Computed values

ordered Rb0.5Na0.5MgSb (space group P4mm) by PBEsol => electron effective mass 0.13 electron masses
kesterite Ag2ZnSiSe4 by LDA => formation energy -0.33 eV per atom
Cs2Te5 (space group C2/m) by PBEsol => volume 40.3 Å³ per atom
L12 PtNi3 (space group Pm-3m) by LDA => magnetic moment 0.46 μB per atom; vs experimental value: saturation moment per atom 0.415 μB (Cu3Au type, 0 K, ordered state)